First-principles data

LiTi2VF11 [C2/m]
functional: PBE+U
formation enthalpy: -3.51 eV/atom

tetragonal lead titanate, +3% biaxial strain parallel to (001), zero out-of-plane strain
functional: r2SCANh
calculated band gap: 2.86 eV